YRuCu in Imma, orthorhombic, biaxially strained by -1% in the (001) plane
functional: r2SCAN meta-GGA
remark: without LO-TO splitting
highest phonon wavenumber at q = 0 (without LO–TO splitting): 259 1/cm

Cu₃Sn₄ in C2/m, monoclinic, +1.12% [100]/[010] shear strain
functional: r2SCAN meta-GGA
remark: without LO-TO splitting
highest phonon wavenumber at q = 0 (without LO–TO splitting): 184 1/cm

cesium azide (CsN₃) in R3̄m, rhombohedral
functional: mBEEF
volume per atom: 28.2 A^3/atom

lithium indium oxide (LiInO₂) in I4̄2d, tetragonal
functional: MGGAC
electron effective mass: 0.36 m_e